Calculated properties

At the PBE0 level, the O self-interstitial complexed with a F dopant on an O site in ferroelectric orthorhombic HfO2 (remark: F_O–O_i(-1) has rearranged away from the named sites) shows a pair binding energy ((F_O-O_i)^- from F_O^+ + O_i^2-, energy released on pairing) of 1.10 eV.